Task: estimate the r2SCAN+rVV10 result for monoclinic C<sub>5</sub>H<sub>10</sub>F<sub>2</sub>N<sub>2</sub> (space group C2/c).
Answer: distance to the next valence band 0.08 eV

Task: estimate the r2SCAN+rVV10 result for triclinic C<sub>18</sub>H<sub>38</sub>N<sub>4</sub>O<sub>8</sub> (space group P-1).
Answer: distance to the next valence band 0.00 eV

Task: estimate the DFT (r2SCAN) result for monoclinic CsCdPO<sub>4</sub> (space group P2<sub>1</sub>).
Answer: distance to the next valence band 0.12 eV

Q: What does DFT (r2SCAN) give for orthorhombic CsTl<sub>2</sub>AsO<sub>4</sub> (space group Imm2)?
A: The distance to the next valence band is 0.28 eV.

Q: What does DFT (r2SCAN) give for tetragonal RbCuC<sub>2</sub> (space group P4<sub>2</sub>/mmc)?
A: The distance to the next valence band is 0.00 eV.

Task: estimate the r2SCAN+rVV10 result for K₃AsBr₆ (space group P2₁/c, No. 14).
Answer: distance to the next valence band 0.00 eV

Task: estimate the r2SCAN+rVV10 result for triclinic C<sub>26</sub>H<sub>22</sub>Br<sub>2</sub>N<sub>2</sub>O<sub>2</sub> (space group P-1).
Answer: distance to the next valence band 0.12 eV

Task: estimate the r2SCAN+rVV10 result for monoclinic Rb<sub>2</sub>ZnBiH (space group P2<sub>1</sub>/m).
Answer: distance to the next valence band 0.01 eV